We ran r2SCAN meta-GGA on Fe3PbGe2 [P-6m2] and found that its computed VBM–CBM gap is 0.00 eV.

We ran SevenNet-0 (machine-learned potential) on Ti3Ag2NiGaAl2 [Amm2] (remark: doubtful: it relaxed to a cell whose proportions differ from the given one's by over 8%) and found that its Voigt–Reuss–Hill shear modulus is 26.38 GPa, its Young's modulus E in the Hill approximation is 73.69 GPa, its VRH Poisson's ratio is 0.397, its vL (polycrystal) is 4.925 km s⁻¹, its isotropic aggregate VS is 2.036 km s⁻¹ and its Debye temperature from elastic constants is 273.9 K.

When TaV3Si2C2 [P3m1] is calculated with GGA-PBEsol, the mean atomic volume is 11.7 Å³/atom.

When SO2 [P21] (at 1.5 GPa) is calculated with CHGNet 0.3.0+D3(BJ) (machine-learned potential) (remark: doubtful: it relaxed to a cell whose proportions differ from the given one's by over 8%), the lowest zone-center optical phonon frequency (negative if imaginary) is 82.29 cm^-1.

When TaAlSi [Fdd2] is calculated with HSE06 hybrid DFT, the bulk modulus K is 172 GPa.

We ran GGA-PBEsol on LiZn2GaSe4 [I-42m] and found that its CBM effective mass is 0.14 m0.

When TaWPt6 [P-6m2] is calculated with HISS+SOC, the mean atomic volume is 15.1 Å³/atom.

When HfZrMoRh [P4mm] (at 9 GPa) is calculated with PET-OMat-S (machine-learned potential), the mean atomic volume is 17.1 Å³/atom.

We ran r2SCAN meta-GGA on InGa2P3 [I-4m2] (at 8 GPa) and found that its a is 3.842 Å, its unit-cell parameter c is 16.44 Å, its ρ is 4.751 g/cm3, its average nearest-neighbor distance ⟨dNN⟩ is 2.335 Å, its shortest bond length from In to its first coordination sphere is 2.458 Å and its maximum distance from In to its first-shell neighbors is 2.458 Å.

When Nb2Ru [I4/mmm] is calculated with DFT-LDA, the Debye temperature from elastic constants is 336.8 K.

We ran SOGGA11 on In6AlAs7 [I-4m2] (using the In6AlP7 cell parameters) and found that its computed Eg^dir is 0.680 eV.

When MnSeF [P3m1] (+2.25% shear strain between [11-20] and [1-100]) is calculated with HSEsol, the computed VBM–CBM gap is 0.00 eV.